Simulation summary

HSE06 on r²SCAN+rVV10 geometries run on wurtzite ZnO with Cd on 8.33% of the cation sites, (0001) film at -3% biaxial strain, one quasi-random Zn44Cd4O48 cell (remark: this method missed its lab check) finished: calculated band gap (counting any defect levels) = 2.30 eV
HSE06 on r²SCAN+rVV10 geometries run on wurtzite GaN doped with 16.7% In on the cation sites, (0001) film at +1% biaxial strain, one quasi-random Ga40In8N48 cell, uniform polarization reversal through the layered hexagonal structure finished: calculated band gap (at the transition state) = 2.66 eV
HSE06 on r²SCAN+rVV10 geometries run on P21/c ZrO2 co-doped with 6.25% La and 6.25% Sc on the cation sublattice, charge-compensated by vacancies on 3.12% of O sites, stress-free, one quasi-random Zr28La2Sc2O62 cell (remark: not checked against measurements) finished: calculated band gap (counting any defect levels) = 5.30 eV
HSE06 on r²SCAN+rVV10 geometries run on wurtzite GaN with Be on 8.33% of the cation sites and Si on 8.33% of the cation sites, stress-free, one quasi-random Ga40Be4Si4N48 cell (remark: this method missed its lab check) finished: calculated band gap (counting any defect levels) = 3.33 eV
LDA run on layered hexagonal (held flat) AlN with O on 6.25% of the anion sites and compensating vacancies on 2.08% of the cation sites, clamped to the wurtzite phase's (0001) plane at -1% biaxial strain, Al47N45O3 cell (remark: the same calculation in HSE06 missed its lab check) finished: calculated band gap (counting any defect levels) = 3.92 eV
r²SCAN+rVV10 run on bilayer of H-WSTe (Te-W-S from the bottom) on H-WSTe (S-W-Te from the bottom) in AbA BaB stacking, sites lettered from the bottom, anions in capitals (remark: not checked against measurements) finished: calculated band gap = 1.16 eV
HSE06 on r²SCAN+rVV10 geometries run on polar orthorhombic (Pca21) ZrO2 with Ce on 12.5% of the cation sites, (111) film at 0% biaxial strain, one quasi-random Zr28Ce4O64 cell, uniform polarization reversal with oxygen crossing the cation planes, through Pbcm finished: calculated band gap (at the transition state) = 3.84 eV
LDA run on zinc blende GaN co-doped with 4.17% Li and 8.33% Hf on the cation sites, stress-free, one quasi-random Ga42Hf4Li2N48 cell (remark: the same calculation in HSE06 missed its lab check) finished: calculated band gap (counting any defect levels) = 1.39 eV
rev-vdW-DF2 run on a bilayer of HfSSe (Se-Hf-S from the bottom) on ZrS2 in AbC AcB stacking, sites lettered from the bottom, anions in capitals, strained to a common lattice (remark: not checked against measurements) finished: calculated band gap = 0.50 eV
HSE06 on r²SCAN+rVV10 geometries run on antipolar Pbca-HfO2 with 6.25% of the host cations replaced by aluminum and 6.25% by tantalum, clamped to the polar phase's (001) plane at +2% biaxial strain, in its own lowest orientation, one quasi-random Hf28Al2Ta2O64 cell (remark: not checked against measurements) finished: calculated band gap (counting any defect levels) = 5.23 eV
r2SCAN run on monoclinic (P21/c) ZrO2 with Se on 6.25% of the anion sites, stress-free, Zr32O60Se4 cell (remark: not checked against measurements) finished: calculated band gap (counting any defect levels) = 2.06 eV
LDA run on Ce-doped rocksalt ZnO with Ce on 4.17% of cation sites and charge-compensating cation vacancies on 4.17%, stress-free, one quasi-random Zn44Ce2O48 cell (remark: the same calculation in HSE06 missed its lab check) finished: calculated band gap (counting any defect levels) = 1.15 eV
HSE06 on r²SCAN+rVV10 geometries run on GaSe, 4 layers, AbbA CaaC AccA CbbC stacking order, sites lettered from the bottom, anions in capitals (remark: not checked against measurements) finished: calculated band gap = 2.13 eV
HSE06 on r²SCAN+rVV10 geometries run on layered hexagonal (held flat) ZnS with Mg on 25% of the cation sites, stress-free, one quasi-random Zn36Mg12S48 cell (remark: this method missed its lab check) finished: calculated band gap (counting any defect levels) = 2.73 eV
DD-PBE0 on r²SCAN+rVV10 geometries run on K-site-substituted KTaO3 in the perovskite structure (2 Na per 8 f.u.), one quasi-random cell, stress-free, space group P4/mmm (remark: not checked against measurements; its symmetry isn't settled) finished: calculated band gap = 3.82 eV
HSE06 run on monoclinic (P21/c) HfO2 with Y on 6.25% of the cation sites and compensating vacancies on 1.56% of the O sites, with the dopants filling adjacent cation planes in turn, normal to the polar phase's b axis, stress-free, Hf30Y2O63 cell (remark: not checked against measurements) finished: calculated band gap (counting any defect levels) = 5.27 eV